According to GFN1-xTB (tight binding), tetragonal VTiN2 (P4/mmm, tetragonal) has a θD from the mean sound velocity of 573.6 K.

According to r2SCAN+rVV10, Ba substituting for La in a sheet of LaFI2 (1 in 9) has a ΔE_sub of 2.27 eV.